compound	symmetry	case	theory	remark	result	lab value
Ga$_3$LuO$_6$	R3, no. 146	-	MACE-MPA-0+D3(BJ) (machine-learned potential)	without LO-TO splitting	highest-frequency Γ mode without LO–TO splitting 649 cm^-1	-
Al$_5$InN$_5$P	P3m1, no. 156	-	GGA-PBEsol	without LO-TO splitting	highest-frequency Γ mode without LO–TO splitting 810 cm^-1	-
Sn$_3$CdO$_4$	Pmm2, no. 25	at a pressure of 1.5 GPa	r2SCAN+D3(BJ)	-	volume 16 Å³/atom	-
PbSi$_4$Ge$_5$	I$\bar{4}$m2, no. 119	+2% (001) biaxial strain, out-of-plane dimension fixed	r²SCAN	-	calculated E$_g$ 0.2 eV	-
VNb$_3$O$_8$	Cmmm, no. 65	-	optB88-vdW	not the ground state	magnetic moment per atom 0.3 μB/atom	-
Li$_2$SiO$_3$	Cmc2$_1$, no. 36	-1.2% isotropic strain within the (001) plane	DFT-LDA	-	reciprocal of the direction-averaged inverse hole effective mass 2.476 m_0	-
In3GaSbAs3	Pm	-2.25% biaxial strain in the (001) plane	PET-OMat-S (machine-learned potential)	-	strain-induced change in total energy 8.614 meV atom⁻¹; mean in-plane stress σ$_∥$ (positive = tensile) -2.048 GPa	-
gamma-AgMgSb	-	+2.4% (001) biaxial strain, out-of-plane dimension fixed	GGA-PBEsol	-	min. optical phonon freq. at Γ (imag. as negative) 121.4 cm^-1	-
InCuO	P4322	-	MACE-MPA-0 (machine-learned potential)	-	E$_f$ -0.6 eV per atom	-
TiHfO$_4$	Pmmn, no. 59	-	GGA-PBEsol	-	unit-cell edge length a 3.447 Å; length of lattice vector b 3.487 Å; lattice parameter c 10.22 Å; volumetric mass density 7.846 g cm⁻³; ⟨d$_{NN}$⟩ 1.975 Å; min. O–1NN distance 1.937 Å	TiHfO4 (Pbcn): density 7.21 g/cm³
1T-PtTe$_2$	-	+3% uniaxial strain parallel to [0001]	r2SCAN+D3(BJ)	-	unit-cell edge length a 4.024 Å; lattice parameter c 5.401 Å; volumetric mass density 9.870 g cm⁻³; ⟨d$_{NN}$⟩ 2.698 Å; min. Pt–1NN distance 2.698 Å; longest center-to-vertex distance in the Pt coordination polyhedron 2.698 Å	unstrained PtTe2 (CdI2 type, P-3m1): a = 4.01, c = 5.201 Å; unstrained PtTe2 (moncheite, P-3m1): density 10.16 g/cm³
Sn$_3$SeTe$_2$	P$\bar{3}$m1, no. 164	-0.75% isotropic strain within the (0001) plane	GGA-PBEsol	without LO-TO splitting	highest-frequency Γ mode without LO–TO splitting 144 cm^-1	-
AlSc$_2$N$_3$	Immm, no. 71	-	DFT-LDA	doubtful	electron effective mass 0.28 m_0	-
TiSiC$_2$	P6$_3$mc, no. 186	+2% isotropic strain within the (0001) plane	PET-OMAD-S (machine-learned potential)	-	strain-induced change in total energy 8.686 meV atom⁻¹; mean in-plane stress σ$_∥$ (positive = tensile) 5.626 GPa	-
Pt$_7$HfSi$_8$	Pm, no. 6	-	GGA-PBEsol	-	calculated E$_g$ 0.0 eV	-
MoHfLi$_2$O$_6$	R3, no. 146	+1.6% isotropic strain within the (0001) plane	revPBE	-	strain-induced change in total energy 5.014 meV atom⁻¹; mean in-plane stress σ$_∥$ (positive = tensile) 3.976 GPa	-
Al$_4$HgNi	R$\bar{3}$m, no. 166	-2% isotropic strain within the (0001) plane	GGA-PBEsol	-	N(E) within ~0.2 eV of E$_F$ 0.305 states/eV per atom; strain-induced change in total energy 6.523 meV atom⁻¹; mean in-plane stress σ$_∥$ (positive = tensile) -3.039 GPa	-
Au3Ag2In2Sn2	Imm2	-	SevenNet-0 (machine-learned potential)	-	volume 24 Å³/atom	-
SnRuSr$_2$O$_6$	I4/m, no. 87	+1% uniaxial strain parallel to [001]	MACE-MPA-0 (machine-learned potential)	-	strain-induced change in total energy 0.716 meV atom⁻¹; axial stress under uniaxial loading (tensile positive) 1.731 GPa	-
Mn3NiCu2Al6	P2/m	-	SCAN	-	magnetic moment per atom 0.7 μB/atom	-
ScInO3	P63/mmc	-	PET-OMat-S (machine-learned potential)	-	volume 13 Å³/atom	-
SnZnCu$_2$Se$_4$	Fmm2, no. 42	-	PET-OMat-S (machine-learned potential)	-	relative energy vs. I$\bar{4}$ ordering 1.335 meV atom⁻¹	-
WVTi$_3$C$_5$	R3m, no. 160	-	PET-OMAD-S (machine-learned potential)	-	incompressibility 275 GPa	-
Ga$_2$SbBr	Cm, no. 8	-	PBE+D3(BJ)	-	E$_f$ -0.2 eV per atom	-